MgV2Cl6 in #12, sheet, 1L; DFT (r2SCAN) (remark: not the ground state); total magnetic moment per atom 0.67 μB/atom